DFT results

Compound & System & Functional & Remark & Isotropic hyperfine coupling constant of ¹⁷⁷Hf [MHz] & Dipolar ¹⁷⁷Hf hyperfine coupling constant T (A∥ = a$_{iso}$ + 2T) [MHz] \\
\hline
m-HfO$_2$ & substitutional Se impurity at the O site ($\mathrm{Se_{O}}$), charge -1, spin 1/2, on the O site with 3 Hf at a mean 2.08 Å, about C1 symmetry, nucleus: Hf with 7 O at 2.05 to 2.24 Å, 3.48 Å from the atom with the most spin & DD-PBE0 on HSE06 geometries & hardly checked against measurements for such a metal; the orbital term is left out, and may be large; the isotropic part lacks core polarization & 8.03 & -0.34 \\